Computed values

1. amorphous SiO2 with 4.1 OH per nm², reaction O-H* + Hf(NMe2)4 → O-Hf(NMe2)3* + HNMe2 (Hf(NMe2)4 = tetrakis(dimethylamido)hafnium) at a full inhibitor layer of trimethoxy(phenyl)silane (bound by SiPh(OMe)3 + H* → SiC8H11O2* + CH4O; 2.1 per nm²), less one molecule per cell,, 1.45 nm² cell: r2SCAN+rVV10 (remark: not checked against measurements; a higher saddle may lie on the way; an unconfirmed saddle; one patch of a glass that a learned potential made; the reference layer relaxed to a lower form; the slab has a lower form) transition-state energy (relative to the separated reactants) -0.85 eV, activation barrier (from the adsorbed state) 0.16 eV
2. W(110) (clean surface), reaction [C4H3N]H* + HfCp(NMe2)3 → [C4H3N]Hf(C5H5)(NMe2)2* + HNMe2 (HfCp(NMe2)3 = (cyclopentadienyl)tris(dimethylamido)hafnium) at a full inhibitor layer of pyrrole (bound by pyrrole → C4H4N* + ½ H2; 4.7 per nm²), less one molecule per cell,, 1.48 nm² of surface per supercell: rev-vdW-DF2//r2SCAN+rVV10 (remark: not checked against measurements; from a constrained structure, not a true saddle) transition-state energy (relative to the separated reactants) -0.18 eV, activation barrier (from the adsorbed state) 0.79 eV
3. Ru(0001) (clean surface), reaction Hf(NMe2)4 → C8H23HfN4* + H* (by C-H scission; Hf(NMe2)4 = tetrakis(dimethylamido)hafnium) at a full inhibitor layer of methoxytrimethylsilane (bound by SiMe3(OMe) → SiC4H11O* + ½ H2; 2.5 per nm²), 1.57 nm² of surface per supercell: rev-vdW-DF2//r2SCAN+rVV10 (remark: not checked against measurements) transition-state energy (relative to the separated reactants) 0.47 eV, activation barrier (from the adsorbed state) 1.07 eV, shift of the transition-state energy by the inhibitor (inhibited less uninhibited surface, each at its best site) 3.31 eV, reaction energy (from the separated reactants to the adsorbed products) -0.02 eV
4. a-Si3N4, reaction Si-N + H2S → Si-SH + H-N of one molecule with one Si-N bond, lowest-lying among such bonds considered: r2SCAN on r2SCAN+rVV10 geometries (remark: barely checked against measurements; a learned potential made the glass; probably about 0.2 eV too low, to judge by coupled cluster on molecules; the molecule may have easier ways to react) transition-state energy (relative to the free gas and the empty glass) 3.72 eV
5. OH-terminated amorphous Al2O3 (7.2 OH nm⁻²), reaction O-H* + MoCp2H2 → O-MoH2(C5H5)* + CpH (MoCp2H2 = bis(cyclopentadienyl)dihydridomolybdenum) at a full inhibitor layer of acetylacetone (enol) (bound by Hacac + OH* → C5H7O2* + H2O; 3.6 per nm²), 1.11 nm² of surface per supercell: HSE06-D3(BJ)//r2SCAN+rVV10 (remark: not checked against measurements; from a constrained structure, not a true saddle; one patch of a glass that a learned potential made; the slab has a lower form) transition-state energy (relative to the separated reactants) 4.46 eV, activation barrier (from the adsorbed state) 5.13 eV, shift of the transition-state energy by the inhibitor (inhibited less uninhibited surface, each at its best site) 3.81 eV